| compound | symmetry | functional | result |
|---|---|---|---|
| La2PtGa8 | P4/mmm | r²SCAN | states at the Fermi level per eV per atom of its element (La 5d) 0.44; states at the Fermi level per eV per atom of its element (La 4f) 0.12; states at the Fermi level per eV per atom of its element (Pt 5d) 0.18; states at the Fermi level per eV per atom of its element (Ga 4s) 0.053; states at the Fermi level per eV per atom of its element (Ga 4p) 0.25 |
| RhMnCa₂O₆ | C2/m | r2SCAN+U | states at the Fermi level per eV per atom of its element (Ca 3d) 0.038; states at the Fermi level per eV per atom of its element (Mn 3d) 0.059; states at the Fermi level per eV per atom of its element (Rh 4d) 1.80; states at the Fermi level per eV per atom of its element (O 2p) 0.28 |
| V3Cr2Ni | P4/mmm | r²SCAN | states at the Fermi level per eV per atom of its element (V 3d) 0.74; states at the Fermi level per eV per atom of its element (Cr 3d) 0.40; states at the Fermi level per eV per atom of its element (Ni 3d) 0.48 |
| Bi₅Ag₂Ca₅ | C2/m | r2SCAN+rVV10 | states at the Fermi level per eV per atom of its element (Ca 3d) 0.21; states at the Fermi level per eV per atom of its element (Ag 4d) 0.039; states at the Fermi level per eV per atom of its element (Bi 6s) 0.010; states at the Fermi level per eV per atom of its element (Bi 6p) 0.37 |
| A15 Mo3Sn | Pm-3n | r²SCAN | states at the Fermi level per eV per atom of its element (Mo 4d) 0.68; states at the Fermi level per eV per atom of its element (Sn 5s) 0.007; states at the Fermi level per eV per atom of its element (Sn 5p) 0.094 |
| Zn₅PtLa₂ | Cmcm | r²SCAN | states at the Fermi level per eV per atom of its element (La 5d) 0.99; states at the Fermi level per eV per atom of its element (La 4f) 0.12; states at the Fermi level per eV per atom of its element (Pt 5d) 0.14; states at the Fermi level per eV per atom of its element (Zn 3d) 0.008 |
| AgCe₂Br₈ | C2/m | r2SCAN+rVV10 | states at the Fermi level per eV per atom of its element (Ag 4d) 0.63; states at the Fermi level per eV per atom of its element (Ce 5d) 0.035; states at the Fermi level per eV per atom of its element (Ce 4f) 3.72; states at the Fermi level per eV per atom of its element (Br 4p) 0.22 |
| Nb₄Ta₅Ti | P4/mmm | r²SCAN | states at the Fermi level per eV per atom of its element (Ti 3d) 1.17; states at the Fermi level per eV per atom of its element (Ta 5d) 1.01; states at the Fermi level per eV per atom of its element (Nb 4d) 1.11 |
| Y₄Ca₂Sb₃N₂ | I4/mmm | r2SCAN+rVV10 | states at the Fermi level per eV per atom of its element (Ca 3d) 0.072; states at the Fermi level per eV per atom of its element (Y 4d) 0.53; states at the Fermi level per eV per atom of its element (Sb 5s) 0.003; states at the Fermi level per eV per atom of its element (Sb 5p) 0.073; states at the Fermi level per eV per atom of its element (N 2p) 0.038 |
| ZnIrZr₂ | P2₁/m | r²SCAN | states at the Fermi level per eV per atom of its element (Zr 4d) 0.55; states at the Fermi level per eV per atom of its element (Ir 5d) 0.17; states at the Fermi level per eV per atom of its element (Zn 3d) 0.013 |
| Cu₃CoTi₈ | P4/mmm | r²SCAN | states at the Fermi level per eV per atom of its element (Ti 3d) 0.50; states at the Fermi level per eV per atom of its element (Co 3d) 0.32; states at the Fermi level per eV per atom of its element (Cu 3d) 0.070 |
| Sn₃Co₂La₃ | C2/m | r²SCAN | states at the Fermi level per eV per atom of its element (La 5d) 0.48; states at the Fermi level per eV per atom of its element (La 4f) 0.065; states at the Fermi level per eV per atom of its element (Co 3d) 0.56; states at the Fermi level per eV per atom of its element (Sn 5s) 0.024; states at the Fermi level per eV per atom of its element (Sn 5p) 0.24 |